First-principles data

[r2SCAN+rVV10] pristine monoclinic ZrO2(-111), top Zr atom (originally bonded to 6 O) carrying 3 CF3COO (the surface has 3 H on its O atoms), cell area 1.33 nm² (remark: a state may be metastable): Bader charge of the Zr atom = 2.72 e, total Bader charge of the ligands = -2.33 e, outward displacement of the Zr atom = 0.16 Å, length of the Zr atom's shortest bond to the surface = 2.11 Å, number of the Zr atom's remaining bonds to the surface = 5